A neutral v_O center (site 3 of 4) in BaSrTi2O6 [Pm, no. 6] (30-atom simulation cell) was studied in DFT (PBEsol), where its largest shift of a host atom equals 0.242 Å.
A neutral O_i center in C15 HfZn2 (24-atom simulation cell) was studied in r2SCAN meta-GGA, where its largest shift of a host atom equals 0.347 Å.
Within DFT (PBEsol), a neutral v_O center (next to 1 Al) in In2GaAlO6 [P-6m2, no. 187] (30-atom simulation cell) is found to have a largest shift of a host atom of 0.167 Å.
A neutral O interstitial in Hf2Zr3NbN6 [P2/m] (24-atom cell) was studied in r2SCAN meta-GGA, where its largest shift of a host atom equals 0.426 Å.
Within r2SCAN meta-GGA, a neutral O_i center in fcc La [Fm-3m, no. 225] (36-atom simulation cell) is found to have a largest shift of a host atom of 0.108 Å.
Within DFT (PBE), a neutral Ge_i center in Si3CGe2 [Cm, no. 8] (36-atom simulation cell) is found to have a largest shift of a host atom of 0.987 Å.
A neutral O_i center in WC-type NbN ((0001)-oriented, in-plane biaxial strain of -0.5%, supercell size 36 atoms) was studied in DFT (PBE), where its largest shift of a host atom equals 0.151 Å.
Within DFT (PBE), a neutral P_i center in Pd5InP [P4/mmm, no. 123] (28-atom simulation cell) is found to have a largest shift of a host atom of 0.103 Å.
A neutral Si_i center in CoSi2 [R-3m, no. 166] ((111)-oriented, in-plane biaxial strain of -2.25%, supercell size 24 atoms) was studied in DFT (PBEsol), where its largest shift of a host atom equals 1.964 Å.
A neutral Ti interstitial in tetragonal PbTiO3 [P4mm] (30-atom cell) was studied in DFT (PBEsol), where its largest shift of a host atom equals 0.867 Å.
A neutral v_Si center (site 8 of 9) in Si3C [P3m1, no. 156] (36-atom simulation cell) was studied in DFT (PBE), where its largest shift of a host atom equals 0.503 Å.
A neutral Au interstitial in AuAg9In2 [P4/mmm] (24-atom cell) was studied in DFT (PBEsol), where its largest shift of a host atom equals 1.636 Å.